First-principles data

r2SCAN+U+rVV10 predicts that titanium(III) chloride (TiCl₃) (Fddd) has a largest site-resolved magnetic moment of 0.82 Bohr magnetons, a saturation magnetization of 0.00 T and an energy change from FM to the most stable non-FM ordering of -4 meV per magnetic atom.